First-principles data

PBE+D3(BJ) predicts that MgH4ZnO4 (P2/m) (+2.4% biaxial strain in the (100) plane, other dimensions held) (remark: doubtful) has a maximum first-shell bond length around hydrogen of 0.974 Å. DFT (PBE) predicts that TiFeH2 (Cmmm) (-0.8% biaxial strain parallel to (001)) has a maximum first-shell bond length around hydrogen of 1.969 Å and a lattice strain perpendicular to the (001) planes of 0.789 %. DFT (PBEsol) gives TiOHCl (Pmm2) (-0.8% biaxial strain parallel to (001)) a maximum first-shell bond length around hydrogen of 0.995 Å and a lattice strain perpendicular to the (001) planes of 0.425 %.